triclinic Sr3B6O11(OH)2 in P-1
functional: r²SCAN
me*: 0.63 m_e